{"compound": "clean (110) surface of RuAl", "system": "O atom (bonded to C; one of 3 alike) of intact adsorbed Mo(CO)6, adsorbate coverage of 1.00 per nm²", "method": "RPBE ΔSCF on r²SCAN+rVV10 geometries", "remark": "its lab check passed, but had no case like this; at best metastable, as a reacted form is lower; a charge-transfer final state, so the main line may lie higher", "core-level O 1s binding energy (from the Fermi level, calibrated to one measured line) [eV]": 532.47}
{"compound": "zinc-blende AlP", "system": "Ti_{Al} defect, +1 charge state, excluding phonon scattering by free carriers", "method": "HSE06 (partly with r²SCAN force constants) + T-matrix and Boltzmann transport", "remark": "the same calculation in r2SCAN missed its lab check on dopants that give free carriers; the defect's scattering is probably a little low", "lattice thermal conductivity at 300 K (1e17 defects/cm³) [W/(m K)]": 105, "lattice thermal conductivity at 300 K (1e18 defects/cm³) [W/(m K)]": 104, "lattice thermal conductivity at 300 K (1e19 defects/cm³) [W/(m K)]": 95.2, "lattice thermal conductivity at 300 K (1e20 defects/cm³) [W/(m K)]": 59.7, "lattice thermal conductivity at 300 K (1e21 defects/cm³) [W/(m K)]": 23.1}
{"compound": "the gas-phase protolysis TiCl4 + (CH3)3CNH2 → Ti((CH3)3CNH)Cl3 + HCl", "method": "transition-state theory with Eckart tunneling on ωB97M-V//ωB97X-D3(BJ)", "remark": "this method missed its lab check on rates", "log10 of the rate constant in cm³ molecule⁻¹ s⁻¹ (100 °C, high-pressure limit)": -22.5, "log10 of the rate constant in cm³ molecule⁻¹ s⁻¹ (200 °C, high-pressure limit)": -20.9, "log10 of the rate constant in cm³ molecule⁻¹ s⁻¹ (300 °C, high-pressure limit)": -19.8, "log10 of the rate constant in cm³ molecule⁻¹ s⁻¹ (400 °C, high-pressure limit)": -19.0}
{"compound": "a-Si3N4 with 4.3 NH2/nm² and 4.3 NH/nm²", "system": "reaction Ru(tmm)(CO)3 → Ru(tmm)(CO)2* + CO (Ru(tmm)(CO)3 = tricarbonyl(trimethylenemethane)ruthenium) at a full inhibitor layer of trichloro(propyl)silane (bound by Si(nPr)Cl3 + H* → SiC3H7Cl2* + HCl; 2.6 per nm²), 1.16 nm² surface unit cell", "method": "r²SCAN+rVV10", "remark": "not checked against measurements; its edge-sharing tetrahedra may be unusually reactive; one patch of a glass that a learned potential made; the slab has a lower form", "reaction energy (from the separated reactants to the adsorbed products) [eV]": 1.23, "reaction energy (from the separated reactants to the separated products) [eV]": 1.40}
{"compound": "aqueous equilibrium [Ce(H2O)8]³⁺ + NO3⁻ ⇌ [Ce(NO3)(H2O)8]²⁺", "system": "ligand, in any protonation state: nitrate", "method": "ωB97M-V/SMD//B3LYP-D4 with no outer waters", "remark": "this method missed its lab check; the method's mean absolute error on like measurements is 8.1 log units", "log10 of the binding constant at 25 °C": 1.0, "standard Gibbs energy of reaction at 25 °C [kJ/mol]": -5.7}
{"compound": "a-SiO2 with an OH site density of 4.1 sites/nm²", "system": "reaction O-H* + Hf(MeCp)2Me(OMe) → O-Hf(MeCp)2(OMe)* + CH4 (Hf(MeCp)2Me(OMe) = methoxo(methyl)bis(methylcyclopentadienyl)hafnium), 1.45 nm² surface unit cell", "method": "HSE06-D3(BJ)//r²SCAN+rVV10", "remark": "not checked against measurements; one patch of a glass that a learned potential made; the gaseous product is hardly bound there; the reference surface relaxed to a lower form; the slab has a lower form", "reaction energy (from the separated reactants to the adsorbed products) [eV]": -2.80}
{"compound": "ferroelectric orthorhombic ZrO2", "system": "Pd_{Zr} defect, dopant-favourable growth limit, (Δμ_Pd, Δμ_Zr) = (-0.08, -8.99) eV with respect to the elements", "method": "r²SCAN with HSE06 band edges", "remark": "not checked against measurements", "formation energy with Fermi level at valence band top (charge +1) [eV]": 1.12, "formation energy with Fermi level at valence band top (charge 0) [eV]": 2.04, "formation energy with Fermi level at valence band top (charge -1) [eV]": 4.18, "formation energy with Fermi level at valence band top (charge -2) [eV]": 6.98, "formation energy with Fermi level at valence band top (charge -3) [eV]": 10.77, "formation energy with Fermi level at valence band top (charge -4) [eV]": 14.85}
{"compound": "sigma-11 coincidence site lattice boundary on (113) with symmetric tilt about [1-10] in fcc copper", "method": "r2SCAN meta-GGA", "shortest Cu-Cu distance [Å]": 2.39}
{"compound": "isolated neutral Ar–As diatomic system", "system": "lowest-energy electronic solution found, head-on encounter, energy as ECM", "method": "scalar-relativistic r²SCAN", "remark": "not checked against measurements", "distance of closest approach (at 1 eV) [Å]": 2.507, "distance of closest approach (at 3 eV) [Å]": 2.007, "distance of closest approach (at 10 eV) [Å]": 1.605, "distance of closest approach (at 30 eV) [Å]": 1.320, "distance of closest approach (at 100 eV) [Å]": 1.021, "distance of closest approach (at 300 eV) [Å]": 0.750}
{"compound": "low-density a-InGaZnO4 (ρ = 5.24 g/cm³)", "system": "O atom (neighbours Ga at 1.89 Å (which has 4 O), Ga at 1.91 Å (5 O), Zn at 2.04 Å (4 O), In at 2.42 Å (5 O)), quenched structure 2, no defects", "method": "HSE06 ΔSCF on r²SCAN geometries", "remark": "not checked against measurements; a learned potential made the glass", "core-level O 1s binding-energy shift (relative to its element's mean in the defect-free film) [eV]": 0.72}
{"compound": "gaseous GeOCl2", "system": "name: dichlorooxogermanium", "method": "ωB97M-V without VV10//ωB97X-D3(BJ)", "dipole moment [D]": 2.86}
{"compound": "Al2O3 on Si(001)", "system": "Al atom (bonded to 4 O at 1.73 to 1.78 Å; 6.9 Å into the amorphous Al2O3 from the interface) in a stack", "method": "r²SCAN ΔSCF on HSE06 geometries", "remark": "atoms' shifts narrowly missed their lab check; one small model of the interface; the frozen core made Al's shifts 12% off in test molecules", "core-level Al 2p binding-energy shift (relative to the mean line inside the amorphous Al2O3) [eV]": -0.40}
{"compound": "N on O's site in amorphous In-Ga-Zn oxide (In:Ga:Zn = 1:1:4)", "system": "at an O site originally bonded to Zn at 1.87 Å, Zn at 1.92 Å, Zn at 1.93 Å, In at 2.24 Å", "method": "HSE06 (relaxed in HSE06)", "remark": "a learned potential made the glass; not checked against measurements, and a related check on crystals missed; one site in one model", "effective correlation energy U [eV]": -0.09}
{"compound": "unsupported 6-cation-layer (001) slab cleaved from ferroelectric o-HfO2 (Pca21)", "system": "polar axis along c, 1×2 supercell (52 Å²) with 2 OH⁻ adsorbed on the positive surface and 2 H⁺ on the negative, 1 Zr substituting for Hf in the negative surface's outermost cation layer", "method": "PBEsol on r²SCAN+rVV10 geometries", "remark": "the same calculation in r2SCAN+rVV10 missed its lab check", "segregation energy from the film's middle (negative if favorable) [eV per Zr]": -0.113}
{"compound": "amorphous In-Ga-Zn oxide (In:Ga:Zn = 10:1:1)", "system": "O atom (bonded to 4 In at 2.08 to 2.27 Å), defect-free, quenched sample 1", "method": "HSE06 on r²SCAN geometries", "remark": "such values missed their lab check; a learned potential made the glass", "quadrupole coupling C_Q of ¹⁷O [MHz]": 2.10}
{"compound": "free-standing puckered GeS ML with Cl at one S site", "method": "HSE06 hybrid DFT", "remark": "the same atoms are lower as another defect; such sites, shapes and spins missed their lab check", "net spin moment (charge +1) [μB]": 0.0, "distance from the Cl atom to its nearest neighbour, Ge (charge +1) [Å]": 2.60, "Bader charge of the Cl atom (charge +1) [e]": -0.62, "net spin moment (charge 0) [μB]": 1, "distance from the Cl atom to its nearest neighbour, Ge (charge 0) [Å]": 2.28, "Bader charge of the Cl atom (charge 0) [e]": -0.64}
{"compound": "otherwise unpassivated Si(001)-(2×1)", "system": "reaction Si2H5* → SiH(SiH3)* + H* (decomposition of an adsorbed fragment; the group's H moves to a surface Si atom that is two bonds from its site, and its Si atom bonds to a surface Si atom that is two bonds from its site) at the two atoms of one dimer (Si-Si2H5 and Si-H), surface cell area 2.36 nm²", "method": "transition-state theory on rev-vdW-DF2//r²SCAN+rVV10", "remark": "r2SCAN+rVV10 missed its lab check on barriers; a bare dimer is flat rather than buckled in some state; a lower path may exist; other bonds change too", "log10 of the rate constant of crossing the barrier in s⁻¹ (400 °C)": 4.8, "log10 of the rate constant of crossing the barrier in s⁻¹ (600 °C)": 7.0, "log10 of the rate constant of crossing the barrier in s⁻¹ (800 °C)": 8.3, "log10 of the rate constant of crossing the barrier in s⁻¹ (1000 °C)": 9.2}
{"compound": "pseudomorphic Cu on Pd(111)", "system": "2 monolayers", "method": "r²SCAN+rVV10", "remark": "the program warned about an electronic state; the slab's magnetism may be an artefact", "work function [eV]": 4.54, "shortest distance from the first layer to substrate Pd [Å]": 2.60, "Bader charge per atom of the first layer [e]": 0.15, "magnitude of the top layer's Hirshfeld spin moment per atom [μB]": 0.00, "top layer's d-band centre relative to the Fermi level [eV]": -2.29}
{"compound": "a-Al2O3 with an OH site density of 7.2 sites/nm²", "system": "tetrakis(dimethylamido)hafnium adsorbed on a full inhibitor layer of acetic acid (bound by AcOH + OH* → C2H3O2* + H2O; 5.4 per nm²), 1.11 nm² surface unit cell, gas-phase pressure of 10 Pa", "method": "transition-state theory on HSE06-D3(BJ)//r²SCAN+rVV10", "remark": "not checked against measurements; one patch of a glass that a learned potential made; the reference layer relaxed to a lower form; the slab has a lower form; with estimated vibrations", "log10 of the equilibrium fractional coverage by the intact molecule, ignoring reactions (250 °C)": -10.5}
{"compound": "aqueous conversion of [Ru(C2HO4)(H2O)5]²⁺ (octahedral, doublet, ligand bound by 1 carboxyl O, protonated at carboxyl O) to [Ru(C2HO4)(H2O)4]²⁺ (octahedral, doublet, ligand bound by 2 carboxyl O, protonated at carboxyl O)", "system": "balanced by liquid water; ligand, in any protonation state: oxalate", "method": "ωB97M-V/SMD//B3LYP-D4 with no outer waters", "remark": "not checked against measurements", "standard Gibbs energy change at 25 °C [kJ/mol]": -1.3}
{"compound": "Ru", "space_group": "P63/mmc, hexagonal", "system": "kink in the alternating A- and B-type close-packed steps on the (0001) surface, vicinal model: unreconstructed (-1 4 -3 25), interkink distance = 9.4 Å, terrace width = 8.3 Å, A and B steps averaged", "method": "r²SCAN+rVV10 on rescaled PBEsol geometries", "remark": "this method missed its lab check", "kink formation energy [meV]": 318, "mean distance between thermal kinks (estimated at 25 °C for independent kinks) [nm]": 32000, "mean distance between thermal kinks (estimated at 200 °C for independent kinks) [nm]": 330, "mean distance between thermal kinks (estimated at 400 °C for independent kinks) [nm]": 33}
{"compound": "gas-phase oxidative addition of SiH4 to MoI4 to form MoH(SiH3)I4", "method": "PW6B95-D3(BJ)//ωB97X-D3(BJ)", "remark": "the same calculation in ωB97M-V missed its lab check on transition metals' reaction enthalpies; a species has a lower, rearranged form", "reaction enthalpy at 298 K [kJ/mol]": 129.6}
{"compound": "an isolated pair of neutral Ga and Rb atoms", "system": "lowest electronic state found, classical scattering by the repulsive part of the potential, Ga striking Rb at rest, by laboratory energy", "method": "scalar-relativistic r²SCAN", "remark": "not checked against measurements", "nuclear stopping cross section (at 182 eV) [eV Å²]": 382, "nuclear stopping cross section (at 545 eV) [eV Å²]": 686, "nuclear stopping cross section (at 1816 eV) [eV Å²]": 1260, "nuclear stopping cross section (at 5447 eV) [eV Å²]": 1980}
{"compound": "tetragonal ZrO2:Si (P42/nmc, Si at 6.25% of cations)", "system": "epitaxially strained to the (111) plane of the polar phase at -3% biaxial strain, in its own lowest-energy orientation, single Zr30Si2O64 SQS", "method": "DFT (PBEsol)", "remark": "not checked against measurements; the tetragonal cell is distorted, and is tetragonal only on average", "calculated band gap (counting any defect levels) [eV]": 4.04}